First-principles data

EV93 gives Sc₅Ni₄Zn (P4/mmm) a density of electronic states g(E) within roughly 0.2 eV on either side of the Fermi level of 0.720 states/eV per atom.
HSE06 hybrid DFT predicts that Ca4Zn2Al (R-3m) has a density of electronic states g(E) within roughly 0.2 eV on either side of the Fermi level of 0.550 states/eV per atom.
HSE06 hybrid DFT gives the (001) face of Mg₈AuAl₂ (Immm) (14.3 Å thick) (remark: doubtful) a density of electronic states g(E) within roughly 0.2 eV on either side of the Fermi level of 0.344 states/eV per atom.
HSE03 predicts that the (010) face of Ru₃GaAl₂ (Cmmm) (6.3 Å thick) has a density of electronic states g(E) within roughly 0.2 eV on either side of the Fermi level of 0.599 states/eV per atom.
SCAN+rVV10 predicts that Ti2TaGe2 (P4/mbm) has a density of electronic states g(E) within roughly 0.2 eV on either side of the Fermi level of 0.431 states/eV per atom.
BEEF-vdW gives a (101)-oriented film of Ag₂In (film thickness ~8 Å, {610}-oriented with respect to the parent cubic axes, Sn in place of the outermost In) (remark: doubtful) a density of electronic states g(E) within roughly 0.2 eV on either side of the Fermi level of 0.362 states/eV per atom.
DFT (PBEsol) gives the (001) face of CoPt₂ (Cmcm) (3.8 Å thick) a density of electronic states g(E) within roughly 0.2 eV on either side of the Fermi level of 1.617 states/eV per atom, a spin polarization P close to the Fermi level of -54.19 % and a highest spin magnetic moment among all atomic sites of 2.126 Bohr magnetons.
r2SCAN meta-GGA gives the (100) face of BaZnAlSi₂ (I4̄m2) (4.4 Å thick) a density of electronic states g(E) within roughly 0.2 eV on either side of the Fermi level of 0.773 states/eV per atom.
TM predicts that PtCu₂ (P3̄m1) has a density of electronic states g(E) within roughly 0.2 eV on either side of the Fermi level of 0.374 states/eV per atom.
HSE06 hybrid DFT gives the (001) face of Sc₃GeS₂ (Immm) (11.2 Å thick) a density of electronic states g(E) within roughly 0.2 eV on either side of the Fermi level of 0.342 states/eV per atom.
HISS predicts that Ba₂Cu₃O₅ (Immm) has a density of electronic states g(E) within roughly 0.2 eV on either side of the Fermi level of 0.199 states/eV per atom.
rev-vdW-DF2 predicts that TaIr₂Cu (I4/mmm) has a density of electronic states g(E) within roughly 0.2 eV on either side of the Fermi level of 0.514 states/eV per atom and a ⟨vF⟩ of 5.433 10⁵ m/s.